DFT results

- AuCuSn, film with its surfaces parallel to the (001) planes, about 13 Å thick, with Sb for the outermost Sn: DFT-PBEsol (remark: doubtful) electronic density of states near the Fermi level (within about 0.2 eV) 0.497 states/eV per atom
- TiNbSi4 (F222), (110) surface, 4.1 Å film: DFT-r2SCAN (remark: doubtful) electronic density of states near the Fermi level (within about 0.2 eV) 0.525 states/eV per atom
- C49-titanium disilicide(001) slab, 5.3 Å film: DFT-PBEsol electronic density of states near the Fermi level (within about 0.2 eV) 0.454 states/eV per atom
- NiSi4Ti(11-20) slab (R-3m), 9.1 Å film: DFT-r2SCAN electronic density of states near the Fermi level (within about 0.2 eV) 0.379 states/eV per atom
- MoNb2W2 (C2/m): DFT-PBEsol electronic density of states near the Fermi level (within about 0.2 eV) 0.498 states/eV per atom
- chromium niobate (CrNbO4) (I-4m2), (100) facet, 5.8 Å film: DFT-r2SCAN electronic density of states near the Fermi level (within about 0.2 eV) 0.088 states/eV per atom, spin polarisation in the vicinity of the Fermi level -9.00 %, maximum atom-resolved spin moment 2.813 Bohr magnetons
- B2 ruthenium aluminide(110) slab, 4.2 Å film: DFT-r2SCAN (remark: doubtful) electronic density of states near the Fermi level (within about 0.2 eV) 1.362 states/eV per atom
- alpha-Ti (P63/mmc), (0001) surface, 13.9 Å film: DFT-PBE electronic density of states near the Fermi level (within about 0.2 eV) 1.523 states/eV per atom
- CoNb4Si(101) slab (P4/mcc), 7.7 Å film: AM05 electronic density of states near the Fermi level (within about 0.2 eV) 1.058 states/eV per atom
- CoNi2Si6 (I4/mmm): DFT-PBEsol electronic density of states near the Fermi level (within about 0.2 eV) 0.167 states/eV per atom
- Hf2N5W2 (C2/m): rev-vdW-DF2 electronic density of states near the Fermi level (within about 0.2 eV) 0.206 states/eV per atom
- Mo2AsP (Pmc21): DFT-PBE electronic density of states near the Fermi level (within about 0.2 eV) 0.593 states/eV per atom
- As3Bi2I3Sc2 (C2/m), two-dimensional (2D) nanosheet, 2 layers: DFT (LDA) electronic density of states near the Fermi level (within about 0.2 eV) 0.176 states/eV per atom
- L11 CoPt (R-3m), (11-20) surface, 6.8 Å film: DFT-PBE electronic density of states near the Fermi level (within about 0.2 eV) 1.252 states/eV per atom, spin polarisation in the vicinity of the Fermi level -64.20 %, maximum atom-resolved spin moment 2.034 Bohr magnetons
- Pt3Al (Pm-3m), (111) surface, 4.5 Å film: RPBE electronic density of states near the Fermi level (within about 0.2 eV) 0.938 states/eV per atom
- B20 nickel monosilicide(001) slab, 6.7 Å film: vdW-DF2 electronic density of states near the Fermi level (within about 0.2 eV) 0.372 states/eV per atom